According to HSE06//r2SCAN+rVV10, the reaction H(surface) + HCl(g) → Cl(surface) + H2(g) on diamond(100)-(2×1), with one H on each dimer atom, after replacing 7.9 H per nm² by Cl (periodic surface cell, 1.01 nm² in area) (remark: r2SCAN+rVV10 missed its lab check on metals) has a mean ΔE_rxn from zero up to this coverage of 1.04 eV and an incremental reaction energy, averaged from 4.0 per nm² up to this coverage of 1.19 eV.

At the PBEsol on r2SCAN geometries level, tantalum diffusion via vacancies in orthorhombic titanium monosilicide (Pnma, orthorhombic) (on the Ti site, paired with a V_Ti, axes b < c < a) (remark: not checked against measurements) shows a vacancy–solute binding energy, positive for attraction of 0.11 eV.

According to r2SCAN on HSE06 geometries, Ca on Hf's site next to N on O's site in monoclinic HfO2 (P21/c) (charge 0, spin 1/2, on the O site with 3 Hf at a mean 2.08 Å, about C1 symmetry, nucleus: N with 1 O at 1.37 Å, 2 Hf at 2.28 to 2.40 Å and 1 Ca at 2.43 Å, part of the defect and with the most spin) (remark: in a test radical the isotropic part was over 25% off the all-electron value) has an isotropic hyperfine parameter A_iso of ¹⁴N of 49.8 MHz and a nitrogen-14 anisotropic hyperfine parameter (A∥ − a)/2 of 37.0 MHz.

At the rev-vdW-DF2 level, SiH₂CH₃ adsorbed on Si-terminated MnP-type RhSi(011) (axes b < a < c) precovered with 20.2 Rh per nm² (slab area 1.58 × 10⁻¹⁴ cm² per cell) (remark: this method missed its lab check on clean surfaces) shows a formation energy w.r.t. CH₄(g) + SiH₄(g) + H₂(g) of -2.52 eV and a ΔΔE_ads vs. clean surface (positive = weaker binding) of -1.49 eV.